Calculated properties

Calculations on Pd_Bi in BiSbTe3 [P2/m] (chemically ordered alloy) with r2SCAN+rVV10 yield a distance from the Pd atom to its nearest neighbour, Te (charge 0) of 2.73 Å, a displacement of the Pd atom from the lattice site (charge 0) of 0.28 Å, a distance from the Pd atom to its nearest neighbour, Te (charge -1) of 2.70 Å, a displacement of the Pd atom from the lattice site (charge -1) of 0.24 Å, a distance from the Pd atom to its nearest neighbour, Te (charge -3) of 2.61 Å and a displacement of the Pd atom from the lattice site (charge -3) of 1.71 Å.
With r2SCAN+rVV10, we obtain for Pd_Cd in zinc blende CdTe [F-43m] a distance from the Pd atom to its nearest neighbour, Te (charge -2) of 2.62 Å and a displacement of the Pd atom from the lattice site (charge -2) of 0.05 Å.